Computed values

ωB97M-V/SMD//B3LYP-D4 gives the intermediate in the aqueous cleavage of the Si-H bond of SiH(SiH3)F-H (a cluster model of silicon) by water (3 further explicit waters, in pure water, associative path; at this point: adduct) a Wiberg bond index (WBI) for the Si-H bond to the departing group of 0.90, a charge of the central Si in Knizia's intrinsic atomic orbital scheme of 0.93 e, a charge of the departing H atom in the intrinsic atomic orbital basis of -0.20 e and a Wiberg index of the Si–O bond just formed of 0.44.
ωB97M-V/SMD//B3LYP-D4 gives the intermediate in the aqueous cleavage of the Si-H bond of SiH2(SiH3)-H (a cluster model of silicon) by NH2O⁻ (3 further explicit waters, etchant at 1 mol/L, associative path; at this point: adduct) a Wiberg bond index (WBI) for the Si-H bond to the departing group of 0.78, a charge of the central Si in Knizia's intrinsic atomic orbital scheme of 0.51 e, a charge of the departing H atom in the intrinsic atomic orbital basis of -0.28 e and a Wiberg index of the Si–O bond just formed of 0.33.
ωB97M-V/SMD//B3LYP-D4 gives the intermediate in the aqueous oxidation of the Si-H bond of Si(SiH3)2(OH)-H (a cluster model of silicon) by H2O2 with HF (3 further explicit waters, etchant at 1 mol/L, its parts already together, multistep oxidation; at this point: adduct) a Wiberg bond index (WBI) for the Si-H bond to the departing group of 0.89, a charge of the central Si in Knizia's intrinsic atomic orbital scheme of 0.69 e and a charge of the departing H atom in the intrinsic atomic orbital basis of -0.16 e.
ωB97M-V/SMD//B3LYP-D4 predicts that the second transition state in the aqueous cleavage of the Si-H bond of Si(SiH3)(OH)2-H (a cluster model of silicon) by HF with H3O⁺ (3 further explicit waters, etchant at 1 mol/L, its parts already together, associative path; at this point: Si-H breaks and 2 H transfers) has a Wiberg bond index (WBI) for the Si-H bond to the departing group of 0.36, a charge of the central Si in Knizia's intrinsic atomic orbital scheme of 1.46 e and a charge of the departing H atom in the intrinsic atomic orbital basis of -0.29 e.